Simulation summary

Q: What does DFT-r2SCAN give for Na₂W₂O₇ (sodium ditungstate) (space group Cmc2₁)?
A: The total magnetic moment per atom is 0.00 μB per atom.

Q: What does DFT-r2SCAN give for CuV₂O₆ (copper metavanadate) (space group Pbcn)?
A: The total magnetic moment per atom is 0.00 μB per atom.

Q: What does HSEsol give for ordered Ga₀.₅Al₁.₅O₃ (space group Cm)?
A: The total magnetic moment per atom is 0.00 μB per atom.

Task: estimate the r²SCAN+rVV10 result for AgY₂CsSe₄ (space group Cmcm).
Answer: total magnetic moment per atom 0.00 μB per atom

Task: estimate the DFT-r2SCAN result for RhCoTlO₄ (space group Pmmn) (remark: the magnetic order is undecided).
Answer: total magnetic moment per atom 0.00 μB per atom

Task: estimate the DFT-r2SCAN result for Au₂PtBa₂ (space group Amm2).
Answer: total magnetic moment per atom 0.00 μB per atom

Task: estimate the DFT-r2SCAN result for VO (space group R-3).
Answer: total magnetic moment per atom 0.00 μB per atom

Task: estimate the DFT-r2SCAN result for Ir₃Sn₄O₁₄ (space group Cmmm) (remark: the magnetic order is undecided).
Answer: total magnetic moment per atom 0.00 μB per atom

Q: What does DFT-r2SCAN give for Pt₃Hf₁₀B₁₇ (space group Amm2)?
A: The total magnetic moment per atom is 0.00 μB per atom.

Q: What does r²SCAN+rVV10 give for Cd₃Pd₂ (space group Immm)?
A: The total magnetic moment per atom is 0.00 μB per atom.

Task: estimate the DFT-PBEsol result for BaPtAu2Ga4 (space group P4/mmm).
Answer: total magnetic moment per atom 0.00 μB per atom

Task: estimate the r²SCAN+rVV10 result for TlAs (space group P4/nmm).
Answer: total magnetic moment per atom 0.00 μB per atom